| compound | case | theory | remark | ΔE_B(Zn 1s, initial state) with respect to the pristine-film Zn average [eV] | initial-state Zn 1s core-level shift (CLS) from the same atom's binding energy in the pristine structure [eV] |
|---|---|---|---|---|---|
| InGaZnO4 (amorphous, quench rate = 270 K/ps) | Zn atom (bonded to 4 O; 3.71 Å from the defect) at an O vacancy (charge 0; the missing O was bonded to 1 In and 2 Ga; nearest metals Ga at 1.7 Å, In at 2.0 Å, Ga at 2.1 Å, Ga at 3.0 Å and Zn at 3.3 Å) | DFT (r2SCAN) | not checked against measurements; a learned potential made the glass; with the core hole its sign may differ | 0.09 | -0.28 |